Simulation summary

## largely disordered PtY deposited on a-HfO₂
r2SCAN results
remark: a learned potential made the glass; this method failed its lab check
effective work function: 3.437 eV